Computed values

clean cubic TaN(100) in a distorted geometry, surface Ta atom (bonded to H and 5 N; 0.5 Å below the adsorbate-free surface's top heavy atom) beside reacted HBr (split into Br (on Ta) and H (on Ta)), surface coverage 0.65 nm⁻² by PBEsol ΔSCF on r2SCAN+rVV10 geometries (remark: its lab check passed, but had no case like this; the thin slab distorts; the surface is metastable, as it has a lower form; the slab is probably too thin, so it may be 0.4 eV off; its calibration, in a metal, may not carry over; other products may be lower) => core-level Ta 4f7/2 binding energy (from the Fermi level, calibrated to one measured line) 23.57 eV